Computed values

Task: estimate the PBEsol result for VZrCN (R3m, rhombohedral).
Answer: average volume per atom 10.4 A^3/atom

Task: estimate the TM result for Mg2Al2Se5 (P-3m1) (+4.5% shear strain between [1-100] and [0001]).
Answer: directional harmonic mean hole mass ⟨1/m_h*⟩⁻¹ 0.687 mₑ

Task: estimate the rSCAN result for YNiAl3 (Pnma) (+1.5% uniaxial strain along [010]).
Answer: electronic DOS in a window of about ±0.4 eV centered on the Fermi energy 0.420 states/eV per atom

Q: What does PBEsol give for Co2Ni2AgAl5 (P2/m, monoclinic) (pressurized to 2 GPa)?
A: The calculated bandgap is 0.00 eV.

Task: estimate the LAK result for Ti4N3 (I4/mmm, tetragonal) (pressurized to 10 GPa).
Answer: average volume per atom 10.7 A^3/atom

Task: estimate the MS-B86bl result for B4N2AsSb (P-4m2, tetragonal).
Answer: electronic DOS in a window of about ±0.2 eV centered on the Fermi energy 0.133 states/eV per atom

Task: estimate the MACE-MPA-0 (machine-learned potential) result for ScCuNiGe2 (I-4m2, tetragonal).
Answer: lowest zone-center optical phonon frequency (negative if imaginary) 75.62 1/cm

Q: What does AM05 give for CoNi7 (Fm-3m, cubic)?
A: The magnetic moment per atom is 0.75 μB/atom.